transition-state theory on r2SCAN+rVV10 gives the reaction Al-O + H2 → Al-H + H-O of one molecule with one Al-O bond in amorphous HfAl2O5 (at one 1.79 Å bond picked as typical, with the attacked Al bonded to 4 O, and the leaving O to 1 Al and 2 Hf at angles of 120° and 128° to the bond) (remark: not checked against measurements; a learned potential made the glass; other bonds change too; the attacked bond doesn't fully break; no tunnelling or back reaction) a log10 of the prefactor in s⁻¹ (including the zero-point term, 25 °C) of 13.3, a log10 of the prefactor in s⁻¹ (including the zero-point term, 400 °C) of 12.9 and a log10 of the prefactor in s⁻¹ (including the zero-point term, 900 °C) of 12.7.
transition-state theory on r2SCAN+rVV10 predicts that the reaction Ge-O + HBr → Ge-Br + H-O of one molecule with one Ge-O bond in glassy GeO<sub>2</sub> (local geometry of one site selected for a low transition state: Ge–O 1.74 Å, Ge–O–Ge 131°, 4 O nearest neighbours at the attacked Ge, 2 Ge at the leaving O) (remark: not checked against measurements; a learned potential made the glass; rough, as the saddle's unstable mode wasn't resolved; the attacked bond doesn't fully break; a higher saddle may lie on the way; no tunnelling or back reaction) has a log10 of the prefactor in s⁻¹ (including the zero-point term, 900 °C) of 12.3.